First-principles data

NiSi<sub>2</sub> (nickel disilicide) (Fm-3m), [001], [110] shear strain component = +4.5% | GFN1-xTB (tight binding) | energy relative to the unstrained cell: 2.064 meV/atom | shear stress: 0.733 GPa
SiC (P3m1), +2% uniaxial strain along [1-100] | Tersoff (force field) | energy relative to the unstrained cell: 5.667 meV/atom | uniaxial stress, positive in tension: 8.583 GPa
Cu2O (Pn-3m), +1.5% uniaxial strain along [001], other dimensions held | PET-OMat-S (machine-learned potential) | energy relative to the unstrained cell: 0.847 meV/atom | uniaxial stress, positive in tension: 1.417 GPa
rock-salt strontium telluride (Fm-3m), under biaxial strain of -1.2% in the (110) plane | SevenNet-0 (machine-learned potential) | energy relative to the unstrained cell: 1.738 meV/atom | mean in-plane stress, positive in tension: -0.620 GPa